the gas-phase reaction CBr → C + Br was studied in PBE0-D3(BJ), where its C-Br bond length to the leaving ligand in the reactant equals 1.812 Å, its summed Wiberg-Mayer bond order to the departing ligand equals 1.68, its compliance-based force constant of the bond that breaks equals 338 N/m, its net charge on the dissociating ligand in the undissociated reactant from Bader analysis equals 0.01 e and its De to unrelaxed fragments equals 361 kJ mol⁻¹.